{"compound": "Hf2ZrTiO8", "space_group": "P-42m", "method": "RPBE", "remark": "doubtful: it includes the strain energy of another functional's geometry", "energy of mixing from HfZrO4 and HfTiO4 in the Pban structure [meV/atom]": -9.093}